NbN2F4 (No. 2) by r²SCAN+D3(BJ) → lowest ω_opt(Γ) (< 0 if imaginary) 21.68 cm^-1
intermetallic HfNb2Mo3 (No. 38) by DFT (PBEsol) → average volume per atom 17 Å3/atom
Sr2LiO2Br (No. 166) by r²SCAN+D4 → low-frequency dielectric constant 7
intermetallic Ru2Co (No. 15) by DFT (LDA) → density of electronic states g(E) within roughly 0.2 eV on either side of the Fermi level 1.168 states/eV per atom, highest spin moment of any atom 0.000 Bohr magnetons
B2NP (No. 115) by optB86b-vdW → ΔHf -0.4 eV per atom
intermetallic YAlSn (No. 187), on the lattice of LaAlSn by hybrid DFT (HSE06) → calculated bandgap energy 0.0 eV
tetragonal diiron boride (No. 140), at 8 GPa by DFT (r2SCAN) → magnetization M 1.5 Bohr magnetons per atom; vs experimental value: Fe2B (I4/mcm) at ambient pressure: saturation moment per atom 1.27 μB (extrapolated to 0 K)
La2OTe2 (No. 72), on the lattice of La2OSe2 by hybrid DFT (HSE06) → calculated Eg^dir 0.858 eV
3R-WS2 (R3m) by HSE06+D3 → lattice parameter along the a axis 3.145 angstrom, c 18.92 angstrom, mass density 7.624 g/cc, mean nearest-neighbor separation 2.391 angstrom, min. S–1NN distance 2.391 angstrom, d_max from S to its first coordination shell 2.391 angstrom; vs experimental value: a = 3.162, c = 18.5 Å (rhombohedral), density 7.73 g/cm³ (3R)
chalcopyrite zinc tin nitride, -1% uniaxial strain along [001] by DFT (r2SCAN) → lattice parameter along the a axis 4.770 angstrom, c 9.488 angstrom, mass density 6.525 g/cc, mean nearest-neighbor separation 2.058 angstrom, min. Zn–1NN distance 2.053 angstrom, d_max from Zn to its first coordination shell 2.053 angstrom
HfSeTe (P3m1), +3% biaxial strain in the (0001) plane, other dimensions held by HSE12s → calculated bandgap energy 0.8 eV
BaTiAs2O8 (No. 147) by DFT (PBEsol) → calculated Eg^dir 2.964 eV
Pb3Sn3Se2Te4 (No. 12), -3% biaxial strain in the (010) plane by mBEEF → calculated bandgap energy 0.0 eV
Ag2HgSnS2TeSe (No. 1) by MACE-MPA-0 (machine-learned potential) (remark: without LO-TO splitting) → highest-frequency Γ mode without LO–TO splitting 277 cm^-1
CaPtAs2O8 (C2/m), +1% biaxial strain in the (001) plane by DFT (r2SCAN) → average volume per atom 13 Å3/atom
AgBiOSe (No. 129), +1.5% biaxial strain in the (110) plane by hybrid DFT (HSE06) → average volume per atom 19 Å3/atom